crystal; space group; case; functional; remark; conduction band minimum below the vacuum level [eV]
TiSnO4; Cmmm; (010) surface, 13.3 Å film; PBE; -; 5.37
alpha-quartz GeO2(0001) surface; -; 5.8 Å thick film; HSE06; -; 5.90
SnSb2S2Te2; #160; ultrathin sheet, 1-layer-thick film; LDA; doubtful; 4.92
WMoSe4; #59; ultrathin sheet, thickness of 2 layers; LDA; -; 4.15